Calculated properties

1. Pd6GeSi2 (10-10) (space group P-62m, no. 189), 11.3-Å-thick slab: r2SCAN surface energy σ 1.50 J m⁻²